Relaxed structures from a DFT study of CoCp2 adsorbed on hydroxylated bixbyite In2O3(111), with 3.4 bridging OH per nm²

They can include metastable forms and reference structures, such as a clean host or a free molecule. Learned potentials proposed many of the starting structures, and made any amorphous part.

A slab (C10CoH22In48O78, net moment 1 μB), relaxed in r2SCAN+rVV10 with the first 49 atoms held:
159
Lattice="14.3236 0 0 -7.1618 12.4046 0 0 0 32" pbc="T T F"
H 4.276 0.312 5.001
H 11.913 3.546 5
H 5.291 8.563 5
H 0.086 6.326 5.257
H -1.729 9.163 5.256
H 1.632 9.319 5.257
O 4.125 0.157 5.938
O 12.12 3.493 5.937
O 5.232 8.755 5.94
O -0.043 6.332 6.211
O 1.694 9.202 6.211
O -1.659 9.272 6.21
O 3.449 5.996 6.622
O -3.696 6.417 6.621
O 0.241 12.394 6.621
O 8.838 3.029 6.812
O 5.363 3.233 6.812
O 7.277 6.14 6.812
O 10.528 0.131 6.859
O 2.008 3.218 6.858
O 8.942 9.053 6.859
In -1.904 5.331 7.169
In 3.492 8.091 7.17
In -1.595 11.385 7.169
In 3.666 1.933 7.328
In 7.031 1.986 7.265
In 10.812 2.209 7.328
In 9.084 5.096 7.264
In 5.364 5.319 7.264
In 7 8.26 7.328
In -0.003 8.269 7.389
In 1.7 5.216 7.525
In -3.497 8.32 7.525
In 1.79 11.269 7.525
In 0.347 2.245 7.673
In -5.394 10.978 7.673
In 5.04 11.583 7.672
O 1.87 0.644 7.817
O 12.826 1.298 7.816
O 6.782 10.46 7.818
O -0.257 4.351 8.133
O 3.517 10.007 8.134
O -3.268 10.448 8.133
O 5.279 0.783 8.196
O 11.002 4.181 8.196
O 5.197 7.437 8.195
O -1.653 7.294 8.305
O 1.667 7.327 8.305
O -0.021 10.185 8.306
O 7.314 2.247 9.329
O 5.448 4.944 9.33
O 8.719 5.213 9.33
O 10.555 1.848 9.53
O 3.481 2.337 9.53
O 7.442 8.217 9.53
O 1.938 4.878 9.695
O -3.91 8.282 9.695
O 1.964 11.644 9.695
O 0.29 2.023 9.856
O -5.559 11.139 9.856
O 5.259 11.645 9.856
In 2.056 0.871 10.17
In 5.414 1.28 10.204
In 12.538 1.345 10.169
In 10.504 4.05 10.204
In 5.56 7.073 10.203
In 6.884 10.185 10.169
In -0.002 4.139 10.317
In -3.581 10.334 10.314
In 3.573 10.333 10.321
In 7.16 4.135 10.363
In 1.786 6.921 10.448
In -2.065 7.394 10.446
In 0.275 10.491 10.448
In 8.763 1.202 10.455
In 3.819 4.212 10.455
In 8.897 6.989 10.458
O -0.3 6.256 10.778
O 1.892 9.016 10.784
O -1.599 9.532 10.77
O -1.932 3.389 10.961
O 5.189 9.036 10.962
O -3.263 12.38 10.963
O 6.875 0.052 11.133
O 10.841 5.93 11.136
O 3.764 6.42 11.133
O 5.607 3.035 11.38
O 8.889 3.339 11.38
O 6.985 6.03 11.381
O 12.643 0.942 12.32
O 1.654 0.981 12.322
O 7.184 10.475 12.322
O 9.141 0.854 12.457
O 0.264 3.961 12.515
O 3.331 4.058 12.458
O 9.014 7.485 12.462
O -3.865 10.192 12.513
O 3.595 10.649 12.524
O 1.495 6.946 12.812
O -1.893 7.635 12.813
O 0.39 10.234 12.797
In -0.372 6.05 12.947
In -1.74 9.704 12.931
In 2.102 9.055 12.959
In -1.696 3.058 13.118
In 5.361 9.401 13.12
In -3.668 12.343 13.121
In 7.16 12.402 13.209
In 7.337 0.021 13.311
In 3.51 6.034 13.31
In 10.637 6.34 13.316
In 8.969 2.962 13.445
In 5.243 3.152 13.446
In 7.271 6.283 13.448
In 10.837 0.177 13.462
In 1.895 2.93 13.464
In 8.753 9.293 13.464
O -2.014 5.062 13.801
O 3.79 8.118 13.797
O -1.772 11.615 13.806
O 7.065 2.12 13.915
O 8.952 5.055 13.916
O 5.468 5.22 13.916
O 3.681 1.837 14.065
O 10.89 2.27 14.062
O 6.917 8.294 14.068
O 0.029 1.937 14.412
O -5.497 11.404 14.412
O 5.467 11.462 14.414
O 2.255 4.734 14.79
O -4.179 8.066 14.798
O 1.927 12.008 14.799
H -0.106 1.936 15.366
H 5.538 11.348 15.367
H -5.426 11.518 15.365
H 9.025 0.204 15.551
H 2.776 4.49 15.563
H 9.659 7.726 15.558
H -0.825 10.279 15.729
H -2.083 7.895 15.774
C -1.01 8.038 15.813
C 1.065 9.084 15.798
C -0.343 9.31 15.778
H 1.813 9.866 15.811
C -0.013 7.031 15.897
C 1.264 7.678 15.932
H -0.181 5.967 15.976
H 2.218 7.18 16.008
Co 0.124 8.322 17.494
H -1.285 10.261 18.912
C -0.646 9.402 19.038
H 1.402 10.298 19.045
H -2.106 7.702 19.096
C -1.083 8.042 19.144
C 0.775 9.424 19.119
C 0.067 7.224 19.237
H 2.246 7.746 19.212
C 1.219 8.075 19.196
H 0.081 6.146 19.276

A slab (C10CoH22In48O78, net moment 1 μB), relaxed in r2SCAN+rVV10 with the first 49 atoms held:
159
Lattice="14.3236 0 0 -7.1618 12.4046 0 0 0 32" pbc="T T F"
H 4.276 0.312 5.001
H 11.913 3.546 5
H 5.291 8.563 5
H 0.086 6.326 5.257
H -1.729 9.163 5.256
H 1.632 9.319 5.257
O 4.125 0.157 5.938
O 12.12 3.493 5.937
O 5.232 8.755 5.94
O -0.043 6.332 6.211
O 1.694 9.202 6.211
O -1.659 9.272 6.21
O 3.449 5.996 6.622
O -3.696 6.417 6.621
O 0.241 12.394 6.621
O 8.838 3.029 6.812
O 5.363 3.233 6.812
O 7.277 6.14 6.812
O 10.528 0.131 6.859
O 2.008 3.218 6.858
O 8.942 9.053 6.859
In -1.904 5.331 7.169
In 3.492 8.091 7.17
In -1.595 11.385 7.169
In 3.666 1.933 7.328
In 7.031 1.986 7.265
In 10.812 2.209 7.328
In 9.084 5.096 7.264
In 5.364 5.319 7.264
In 7 8.26 7.328
In -0.003 8.269 7.389
In 1.7 5.216 7.525
In -3.497 8.32 7.525
In 1.79 11.269 7.525
In 0.347 2.245 7.673
In -5.394 10.978 7.673
In 5.04 11.583 7.672
O 1.87 0.644 7.817
O 12.826 1.298 7.816
O 6.782 10.46 7.818
O -0.257 4.351 8.133
O 3.517 10.007 8.134
O -3.268 10.448 8.133
O 5.279 0.783 8.196
O 11.002 4.181 8.196
O 5.197 7.437 8.195
O -1.653 7.294 8.305
O 1.667 7.327 8.305
O -0.021 10.185 8.306
O 7.314 2.247 9.33
O 5.447 4.945 9.33
O 8.717 5.212 9.329
O 10.555 1.848 9.53
O 3.482 2.337 9.53
O 7.442 8.218 9.53
O 1.94 4.878 9.695
O -3.908 8.285 9.696
O 1.963 11.644 9.695
O 0.29 2.022 9.856
O -5.556 11.138 9.857
O 5.26 11.646 9.856
In 2.057 0.87 10.169
In 5.415 1.28 10.204
In 12.537 1.346 10.17
In 10.505 4.05 10.204
In 5.561 7.073 10.203
In 6.886 10.186 10.169
In -0.001 4.137 10.314
In -3.577 10.334 10.32
In 3.574 10.334 10.317
In 7.16 4.135 10.363
In 1.787 6.92 10.445
In -2.065 7.399 10.448
In 0.271 10.492 10.449
In 8.763 1.202 10.455
In 3.819 4.212 10.457
In 8.898 6.989 10.455
O -0.298 6.255 10.769
O 1.889 9.017 10.779
O -1.596 9.536 10.786
O -1.932 3.39 10.963
O 5.189 9.037 10.961
O -3.262 12.382 10.962
O 6.877 0.051 11.134
O 10.839 5.93 11.134
O 3.765 6.424 11.135
O 5.606 3.035 11.381
O 8.888 3.34 11.38
O 6.985 6.03 11.38
O 12.643 0.943 12.322
O 1.656 0.984 12.322
O 7.183 10.479 12.32
O 9.14 0.857 12.458
O 0.265 3.962 12.514
O 3.331 4.064 12.461
O 9.01 7.49 12.458
O -3.862 10.195 12.522
O 3.596 10.653 12.516
O 1.495 6.945 12.81
O -1.895 7.627 12.799
O 0.395 10.227 12.816
In -0.376 6.046 12.931
In 2.105 9.056 12.946
In -1.735 9.698 12.962
In -1.697 3.058 13.121
In 5.36 9.408 13.118
In -3.663 12.347 13.12
In 0 0 13.209
In 7.339 0.024 13.313
In 3.512 6.042 13.314
In 10.634 6.347 13.311
In 8.969 2.966 13.446
In 5.244 3.156 13.447
In 7.272 6.287 13.446
In 10.835 0.177 13.463
In 1.896 2.932 13.463
In 8.751 9.297 13.463
O -2.014 5.064 13.806
O 3.783 8.129 13.8
O -1.768 11.627 13.799
O 7.066 2.126 13.916
O 8.952 5.06 13.915
O 5.467 5.225 13.916
O 3.68 1.843 14.067
O 10.889 2.27 14.065
O 6.911 8.298 14.064
O 0.03 1.942 14.412
O -5.501 11.409 14.414
O 5.466 11.462 14.412
O 2.268 4.743 14.801
O -4.186 8.078 14.791
O 1.931 12 14.794
H -0.104 1.946 15.365
H 5.533 11.346 15.365
H -5.437 11.529 15.367
H 9.048 0.185 15.556
H 2.816 4.49 15.553
H 9.67 7.735 15.561
H 1.194 6.482 15.729
H -1.5 6.644 15.764
C 0.615 7.397 15.789
C -0.819 7.484 15.803
C -1.188 8.86 15.847
C 1.127 8.719 15.868
H 2.172 8.993 15.921
H -2.203 9.228 15.897
C 0.014 9.618 15.947
H 0.088 10.691 16.027
Co -0.048 8.3 17.502
H 0.914 6.115 18.973
H -1.727 6.635 18.989
C 0.466 7.091 19.079
C -0.941 7.368 19.084
C 1.158 8.322 19.185
H 2.228 8.455 19.162
C -1.116 8.77 19.208
H -2.056 9.298 19.208
C 0.181 9.365 19.221
H 0.391 10.423 19.255

A slab (C10CoH22In48O78, net moment 1 μB), relaxed in r2SCAN+rVV10 with the first 49 atoms held:
159
Lattice="14.3236 0 0 -7.1618 12.4046 0 0 0 32" pbc="T T F"
H 4.276 0.312 5.001
H 11.913 3.546 5
H 5.291 8.563 5
H 0.086 6.326 5.257
H -1.729 9.163 5.256
H 1.632 9.319 5.257
O 4.125 0.157 5.938
O 12.12 3.493 5.937
O 5.232 8.755 5.94
O -0.043 6.332 6.211
O 1.694 9.202 6.211
O -1.659 9.272 6.21
O 3.449 5.996 6.622
O -3.696 6.417 6.621
O 0.241 12.394 6.621
O 8.838 3.029 6.812
O 5.363 3.233 6.812
O 7.277 6.14 6.812
O 10.528 0.131 6.859
O 2.008 3.218 6.858
O 8.942 9.053 6.859
In -1.904 5.331 7.169
In 3.492 8.091 7.17
In -1.595 11.385 7.169
In 3.666 1.933 7.328
In 7.031 1.986 7.265
In 10.812 2.209 7.328
In 9.084 5.096 7.264
In 5.364 5.319 7.264
In 7 8.26 7.328
In -0.003 8.269 7.389
In 1.7 5.216 7.525
In -3.497 8.32 7.525
In 1.79 11.269 7.525
In 0.347 2.245 7.673
In -5.394 10.978 7.673
In 5.04 11.583 7.672
O 1.87 0.644 7.817
O 12.826 1.298 7.816
O 6.782 10.46 7.818
O -0.257 4.351 8.133
O 3.517 10.007 8.134
O -3.268 10.448 8.133
O 5.279 0.783 8.196
O 11.002 4.181 8.196
O 5.197 7.437 8.195
O -1.653 7.294 8.305
O 1.667 7.327 8.305
O -0.021 10.185 8.306
O 7.314 2.247 9.329
O 5.448 4.944 9.33
O 8.719 5.213 9.33
O 10.555 1.848 9.53
O 3.481 2.337 9.53
O 7.442 8.217 9.53
O 1.938 4.878 9.695
O -3.91 8.282 9.695
O 1.965 11.644 9.695
O 0.29 2.023 9.856
O -5.559 11.139 9.856
O 5.259 11.645 9.856
In 2.056 0.87 10.17
In 5.414 1.28 10.204
In 12.538 1.345 10.169
In 10.505 4.05 10.204
In 5.56 7.073 10.203
In 6.884 10.185 10.17
In -0.002 4.139 10.317
In -3.581 10.334 10.314
In 3.573 10.333 10.321
In 7.16 4.135 10.363
In 1.786 6.92 10.448
In -2.065 7.394 10.446
In 0.275 10.492 10.448
In 8.763 1.202 10.455
In 3.819 4.212 10.455
In 8.897 6.989 10.458
O -0.3 6.256 10.779
O 1.893 9.016 10.784
O -1.599 9.531 10.77
O -1.933 3.389 10.961
O 5.189 9.036 10.962
O -3.263 12.38 10.962
O 6.874 0.052 11.133
O 10.841 5.93 11.137
O 3.764 6.42 11.133
O 5.607 3.036 11.38
O 8.889 3.339 11.38
O 6.985 6.03 11.381
O 12.643 0.942 12.32
O 1.654 0.981 12.322
O 7.184 10.475 12.322
O 9.14 0.854 12.458
O 0.264 3.96 12.515
O 3.331 4.058 12.458
O 9.014 7.485 12.462
O -3.865 10.192 12.514
O 3.595 10.649 12.523
O 1.495 6.946 12.812
O -1.893 7.635 12.814
O 0.39 10.234 12.795
In -0.372 6.049 12.948
In -1.74 9.704 12.931
In 2.101 9.055 12.958
In -1.696 3.057 13.118
In 5.361 9.401 13.121
In -3.668 12.343 13.121
In 7.16 12.402 13.209
In 7.337 0.021 13.311
In 3.51 6.034 13.31
In 10.637 6.34 13.316
In 8.969 2.962 13.446
In 5.243 3.152 13.447
In 7.271 6.283 13.448
In 10.837 0.177 13.462
In 1.895 2.93 13.464
In 8.753 9.293 13.464
O -2.014 5.062 13.801
O 3.789 8.118 13.797
O -1.772 11.615 13.806
O 7.065 2.12 13.916
O 8.951 5.055 13.916
O 5.468 5.22 13.916
O 3.681 1.837 14.065
O 10.89 2.27 14.062
O 6.917 8.294 14.068
O 0.029 1.937 14.412
O -5.497 11.404 14.412
O 5.467 11.462 14.414
O 2.253 4.735 14.789
O -4.182 8.066 14.799
O 1.927 12.007 14.799
H -0.107 1.936 15.366
H 5.537 11.348 15.367
H -5.426 11.519 15.365
H 9.025 0.201 15.552
H 2.771 4.492 15.565
H 9.656 7.725 15.558
H -0.842 10.273 15.725
H -2.092 7.885 15.789
C -1.019 8.032 15.822
C 1.051 9.083 15.791
C -0.356 9.306 15.775
H 1.797 9.868 15.798
C -0.019 7.026 15.902
C 1.255 7.677 15.93
H -0.184 5.962 15.985
H 2.212 7.184 16.003
Co 0.123 8.328 17.495
H -1.19 10.339 18.909
C -0.59 9.452 19.037
H 1.497 10.251 19.029
H -2.126 7.82 19.102
C -1.089 8.113 19.146
C 0.829 9.408 19.11
C 0.022 7.242 19.248
H 2.222 7.663 19.206
C 1.21 8.038 19.192
H -0.015 6.165 19.294

A slab (C10CoH22In48O78, net moment 1 μB), relaxed in r2SCAN+rVV10 with the first 49 atoms held:
159
Lattice="14.3236 0 0 -7.1618 12.4046 0 0 0 32" pbc="T T F"
H 4.276 0.312 5.001
H 11.913 3.546 5
H 5.291 8.563 5
H 0.086 6.326 5.257
H -1.729 9.163 5.256
H 1.632 9.319 5.257
O 4.125 0.157 5.938
O 12.12 3.493 5.937
O 5.232 8.755 5.94
O -0.043 6.332 6.211
O 1.694 9.202 6.211
O -1.659 9.272 6.21
O 3.449 5.996 6.622
O -3.696 6.417 6.621
O 0.241 12.394 6.621
O 8.838 3.029 6.812
O 5.363 3.233 6.812
O 7.277 6.14 6.812
O 10.528 0.131 6.859
O 2.008 3.218 6.858
O 8.942 9.053 6.859
In -1.904 5.331 7.169
In 3.492 8.091 7.17
In -1.595 11.385 7.169
In 3.666 1.933 7.328
In 7.031 1.986 7.265
In 10.812 2.209 7.328
In 9.084 5.096 7.264
In 5.364 5.319 7.264
In 7 8.26 7.328
In -0.003 8.269 7.389
In 1.7 5.216 7.525
In -3.497 8.32 7.525
In 1.79 11.269 7.525
In 0.347 2.245 7.673
In -5.394 10.978 7.673
In 5.04 11.583 7.672
O 1.87 0.644 7.817
O 12.826 1.298 7.816
O 6.782 10.46 7.818
O -0.257 4.351 8.133
O 3.517 10.007 8.134
O -3.268 10.448 8.133
O 5.279 0.783 8.196
O 11.002 4.181 8.196
O 5.197 7.437 8.195
O -1.653 7.294 8.305
O 1.667 7.327 8.305
O -0.021 10.185 8.306
O 7.312 2.242 9.335
O 5.447 4.943 9.334
O 8.724 5.213 9.335
O 10.553 1.85 9.531
O 3.483 2.337 9.536
O 7.442 8.217 9.533
O 1.938 4.877 9.697
O -3.906 8.281 9.698
O 1.962 11.648 9.696
O 0.289 2.019 9.855
O -5.559 11.138 9.857
O 5.26 11.646 9.856
In 2.055 0.871 10.168
In 5.414 1.28 10.206
In 12.536 1.346 10.166
In 10.506 4.055 10.206
In 5.558 7.072 10.205
In 6.883 10.185 10.167
In -0.003 4.133 10.311
In -3.584 10.333 10.311
In 3.575 10.338 10.314
In 7.16 4.135 10.366
In 1.786 6.919 10.446
In -2.061 7.39 10.442
In 0.273 10.492 10.44
In 8.765 1.204 10.458
In 3.818 4.213 10.465
In 8.898 6.99 10.463
O -0.303 6.253 10.782
O 1.881 9.025 10.776
O -1.596 9.523 10.78
O -1.936 3.388 10.963
O 5.186 9.037 10.962
O -3.261 12.376 10.965
O 6.869 0.036 11.144
O 3.762 6.422 11.139
O 10.855 5.935 11.15
O 5.609 3.032 11.389
O 8.89 3.341 11.385
O 6.988 6.031 11.383
O 12.639 0.94 12.321
O 1.653 0.981 12.322
O 7.182 10.476 12.321
O 9.135 0.854 12.463
O 0.263 3.942 12.502
O 3.332 4.061 12.472
O 9.024 7.486 12.466
O -3.868 10.195 12.519
O 3.593 10.656 12.516
O 1.492 6.955 12.804
In -0.356 6.015 12.942
O -1.863 7.645 12.891
In 2.118 9.052 12.933
In -1.751 9.723 12.925
O 0.39 10.218 12.864
In -1.701 3.051 13.12
In 5.361 9.402 13.12
In -3.679 12.352 13.119
In 7.157 12.403 13.208
In 7.335 0.024 13.314
In 3.501 6.041 13.33
In 10.65 6.347 13.33
In 7.27 6.281 13.449
In 10.837 0.178 13.459
In 1.892 2.931 13.471
In 8.966 2.968 13.452
In 5.238 3.157 13.456
In 8.742 9.295 13.459
O -2.005 5.056 13.812
O 3.789 8.127 13.797
O -1.78 11.626 13.823
O 7.063 2.12 13.929
O 8.957 5.061 13.926
O 5.465 5.224 13.921
O 3.677 1.837 14.075
O 10.884 2.265 14.07
O 6.914 8.292 14.067
O 0.025 1.934 14.415
O -5.499 11.404 14.417
O 5.463 11.459 14.413
H -0.339 8.214 14.636
O 2.18 4.771 14.747
O -4.234 8.056 14.83
O 1.917 12.012 14.816
H -0.116 1.933 15.367
H 5.532 11.34 15.366
H -5.441 11.523 15.371
H 9.027 0.238 15.544
H 9.529 7.658 15.508
H 1.424 10.093 15.532
H 2.554 4.631 15.623
C 0.226 8.181 15.556
C 1.154 9.156 16.017
H -1.539 11.301 16
H -3.02 9.067 16.165
H -0.611 6.348 16.514
C 0.06 7.193 16.572
C -1.629 10.679 16.887
C -2.417 9.497 16.963
C 1.565 8.759 17.327
Co -0.451 9.035 17.269
C 0.904 7.544 17.663
H 2.239 9.31 17.965
C -0.926 10.812 18.121
C -2.22 8.917 18.258
H -0.207 11.582 18.356
H 0.983 7.015 18.6
H -2.657 7.994 18.605
C -1.312 9.739 18.981
H -0.937 9.554 19.976

A slab (C10CoH22In48O78, net moment 1 μB), relaxed in r2SCAN+rVV10 with the first 49 atoms held:
159
Lattice="14.3236 0 0 -7.1618 12.4046 0 0 0 32" pbc="T T F"
H 4.276 0.312 5.001
H 11.913 3.546 5
H 5.291 8.563 5
H 0.086 6.326 5.257
H -1.729 9.163 5.256
H 1.632 9.319 5.257
O 4.125 0.157 5.938
O 12.12 3.493 5.937
O 5.232 8.755 5.94
O -0.043 6.332 6.211
O 1.694 9.202 6.211
O -1.659 9.272 6.21
O 3.449 5.996 6.622
O -3.696 6.417 6.621
O 0.241 12.394 6.621
O 8.838 3.029 6.812
O 5.363 3.233 6.812
O 7.277 6.14 6.812
O 10.528 0.131 6.859
O 2.008 3.218 6.858
O 8.942 9.053 6.859
In -1.904 5.331 7.169
In 3.492 8.091 7.17
In -1.595 11.385 7.169
In 3.666 1.933 7.328
In 7.031 1.986 7.265
In 10.812 2.209 7.328
In 9.084 5.096 7.264
In 5.364 5.319 7.264
In 7 8.26 7.328
In -0.003 8.269 7.389
In 1.7 5.216 7.525
In -3.497 8.32 7.525
In 1.79 11.269 7.525
In 0.347 2.245 7.673
In -5.394 10.978 7.673
In 5.04 11.583 7.672
O 1.87 0.644 7.817
O 12.826 1.298 7.816
O 6.782 10.46 7.818
O -0.257 4.351 8.133
O 3.517 10.007 8.134
O -3.268 10.448 8.133
O 5.279 0.783 8.196
O 11.002 4.181 8.196
O 5.197 7.437 8.195
O -1.653 7.294 8.305
O 1.667 7.327 8.305
O -0.021 10.185 8.306
O 7.321 2.25 9.341
O 5.451 4.95 9.338
O 8.726 5.21 9.347
O 10.541 1.861 9.545
O 3.483 2.337 9.536
O 7.447 8.207 9.547
O 1.938 4.881 9.698
O -3.909 8.274 9.709
O 1.963 11.641 9.691
O 0.285 2.023 9.857
O -5.559 11.139 9.854
O 5.258 11.648 9.855
In 2.053 0.871 10.166
In 5.409 1.277 10.207
In 12.534 1.347 10.165
In 10.502 4.055 10.209
In 5.556 7.071 10.203
In 6.884 10.187 10.161
In -0.004 4.138 10.311
In -3.583 10.333 10.307
In 3.576 10.33 10.307
In 8.756 1.183 10.448
In 7.156 4.134 10.37
In 1.788 6.927 10.447
In -2.038 7.395 10.429
In 0.272 10.482 10.441
In 3.813 4.215 10.464
In 8.9 6.987 10.484
O -0.292 6.25 10.795
O 1.891 9.025 10.784
O -1.601 9.522 10.774
O -1.942 3.392 10.963
O 5.193 9.036 10.957
O -3.265 12.376 10.967
O 6.871 0.038 11.135
O 3.763 6.42 11.141
O 10.854 5.95 11.153
O 5.599 3.038 11.382
O 8.888 3.392 11.441
O 6.985 6.027 11.404
O 12.638 0.941 12.321
O 1.65 0.98 12.32
O 7.189 10.477 12.316
O 9.137 0.823 12.453
O 0.254 3.941 12.507
O 3.322 4.065 12.475
O 8.988 7.4 12.544
O -3.883 10.167 12.497
O 3.606 10.661 12.498
O 1.5 6.981 12.82
O 0.377 10.214 12.819
O -1.81 7.641 12.862
In -1.748 9.709 12.931
In -0.324 6.015 12.973
In 2.114 9.083 12.957
In -1.704 3.051 13.114
In 5.353 9.426 13.11
In -3.683 12.341 13.119
In 7.16 12.403 13.204
In 3.481 6.053 13.325
In -3.578 6.431 13.295
In 0.149 12.382 13.322
In 8.947 2.811 13.434
In 5.21 3.152 13.442
In 10.853 0.159 13.468
In 1.884 2.924 13.474
In 7.195 6.34 13.461
In 8.745 9.296 13.464
O -2.022 5.061 13.805
O 3.794 8.139 13.793
O -1.803 11.604 13.806
O 7.022 2.08 13.893
O 5.45 5.227 13.915
O 3.665 1.833 14.073
O 10.886 2.256 14.076
O 8.957 5.005 14.102
O 6.903 8.335 14.08
O 0.016 1.931 14.416
O -5.492 11.399 14.415
O 5.471 11.457 14.416
O 2.15 4.781 14.712
O 1.925 11.956 14.71
O -4.21 8.026 14.757
H -0.122 1.927 15.37
H 5.546 11.321 15.366
H -5.425 11.533 15.366
H -3.632 8.343 15.457
C 9.1 5.014 15.601
H 2.338 4.737 15.653
H 1.869 12.017 15.667
H 10.136 5.293 15.803
H 9.339 2.84 16.257
C 8.716 3.728 16.268
C 8.094 5.89 16.281
H 8.137 6.972 16.261
C 7.32 3.748 16.585
C 6.924 5.119 16.592
H 6.694 2.894 16.796
H 5.939 5.504 16.805
Co 8.312 4.774 17.936
H 10.614 6.094 18.816
H 10.466 3.418 19.069
C 9.755 5.532 19.146
C 9.678 4.12 19.291
H 8.186 7.105 19.431
C 8.469 6.065 19.482
C 8.361 3.782 19.734
H 7.991 2.784 19.911
C 7.619 4.987 19.862
H 6.583 5.069 20.153

A slab (C10CoH22In48O78, net moment 1 μB), relaxed in r2SCAN+rVV10 with the first 49 atoms held:
159
Lattice="14.3236 0 0 -7.1618 12.4046 0 0 0 32" pbc="T T F"
H 4.276 0.312 5.001
H 11.913 3.546 5
H 5.291 8.563 5
H 0.086 6.326 5.257
H -1.729 9.163 5.256
H 1.632 9.319 5.257
O 4.125 0.157 5.938
O 12.12 3.493 5.937
O 5.232 8.755 5.94
O -0.043 6.332 6.211
O 1.694 9.202 6.211
O -1.659 9.272 6.21
O 3.449 5.996 6.622
O -3.696 6.417 6.621
O 0.241 12.394 6.621
O 8.838 3.029 6.812
O 5.363 3.233 6.812
O 7.277 6.14 6.812
O 10.528 0.131 6.859
O 2.008 3.218 6.858
O 8.942 9.053 6.859
In -1.904 5.331 7.169
In 3.492 8.091 7.17
In -1.595 11.385 7.169
In 3.666 1.933 7.328
In 7.031 1.986 7.265
In 10.812 2.209 7.328
In 9.084 5.096 7.264
In 5.364 5.319 7.264
In 7 8.26 7.328
In -0.003 8.269 7.389
In 1.7 5.216 7.525
In -3.497 8.32 7.525
In 1.79 11.269 7.525
In 0.347 2.245 7.673
In -5.394 10.978 7.673
In 5.04 11.583 7.672
O 1.87 0.644 7.817
O 12.826 1.298 7.816
O 6.782 10.46 7.818
O -0.257 4.351 8.133
O 3.517 10.007 8.134
O -3.268 10.448 8.133
O 5.279 0.783 8.196
O 11.002 4.181 8.196
O 5.197 7.437 8.195
O -1.653 7.294 8.305
O 1.667 7.327 8.305
O -0.021 10.185 8.306
O 7.314 2.247 9.329
O 5.448 4.944 9.33
O 8.719 5.213 9.33
O 10.555 1.848 9.53
O 3.481 2.337 9.53
O 7.442 8.217 9.53
O 1.938 4.878 9.695
O -3.91 8.282 9.695
O 1.965 11.644 9.696
O 0.29 2.023 9.856
O -5.559 11.139 9.856
O 5.259 11.645 9.856
In 2.056 0.87 10.17
In 5.414 1.28 10.204
In 12.538 1.345 10.169
In 10.505 4.049 10.204
In 5.56 7.072 10.204
In 6.884 10.185 10.17
In -0.002 4.139 10.317
In -3.581 10.333 10.313
In 3.574 10.333 10.321
In 7.16 4.135 10.363
In 1.786 6.92 10.447
In -2.064 7.393 10.446
In 0.275 10.492 10.448
In 8.762 1.202 10.455
In 3.819 4.212 10.455
In 8.897 6.989 10.457
O -0.299 6.256 10.779
O 1.892 9.016 10.784
O -1.598 9.531 10.77
O -1.932 3.389 10.962
O 5.189 9.036 10.962
O -3.263 12.38 10.962
O 6.874 0.052 11.134
O 10.841 5.929 11.136
O 3.764 6.42 11.133
O 5.607 3.035 11.38
O 8.889 3.338 11.38
O 6.985 6.03 11.381
O 12.644 0.941 12.32
O 1.655 0.98 12.322
O 7.184 10.475 12.322
O 9.14 0.854 12.458
O 0.264 3.96 12.517
O 3.331 4.057 12.458
O 9.014 7.485 12.462
O -3.865 10.191 12.512
O 3.595 10.649 12.523
O 1.495 6.946 12.813
O -1.892 7.634 12.812
O 0.391 10.234 12.798
In -0.372 6.049 12.948
In -1.741 9.703 12.93
In 2.102 9.054 12.957
In -1.696 3.058 13.119
In 5.362 9.401 13.121
In -3.667 12.342 13.12
In 7.16 12.401 13.209
In 7.336 0.021 13.312
In 3.509 6.033 13.312
In 10.637 6.339 13.314
In 8.968 2.962 13.445
In 5.243 3.152 13.447
In 7.271 6.283 13.448
In 10.838 0.177 13.461
In 1.896 2.929 13.464
In 8.755 9.293 13.464
O -2.014 5.062 13.802
O 3.79 8.118 13.797
O -1.773 11.613 13.806
O 7.065 2.12 13.916
O 8.951 5.054 13.915
O 5.467 5.22 13.916
O 3.682 1.836 14.065
O 10.89 2.27 14.062
O 6.918 8.294 14.069
O 0.03 1.936 14.413
O -5.496 11.403 14.412
O 5.467 11.461 14.414
O 2.259 4.732 14.791
O -4.171 8.068 14.793
O 1.93 12.015 14.804
H -0.106 1.934 15.366
H 5.536 11.346 15.367
H -5.425 11.518 15.365
H 9.028 0.222 15.547
H 2.784 4.492 15.563
H 9.675 7.734 15.561
H -0.989 10.146 15.705
H -2.032 7.662 15.795
C -0.976 7.896 15.826
C 0.996 9.123 15.787
C -0.426 9.221 15.763
H 1.672 9.97 15.776
C 0.106 6.983 15.925
C 1.319 7.742 15.946
H 0.041 5.908 16.016
H 2.317 7.338 16.027
Co 0.127 8.318 17.497
H -1.051 10.45 18.857
C -0.526 9.52 19.01
H 1.617 10.148 19.038
H -2.187 8.014 19.051
C -1.131 8.224 19.116
C 0.881 9.363 19.113
C 1.149 7.966 19.221
H -0.223 6.199 19.326
C -0.098 7.268 19.266
H 2.127 7.513 19.265
